O1-NiO2 [P-3m1, no. 164], Cu_Ni defect, 1 in every 9 substituted; LAK; calculated gap between filled and empty levels: 0.000 eV